Computed values

InGaZnO4 (amorphous, low density, 5.53 g/cm³), In atom (bonded to 6 O at 2.11 to 2.30 Å), defect-free, melt-quenched sample 2 by r2SCAN with semicore states (remark: such values missed their lab check, which had only other elements; a learned potential made the glass) -> ¹¹⁵In nuclear quadrupole coupling constant (C_Q) -141 MHz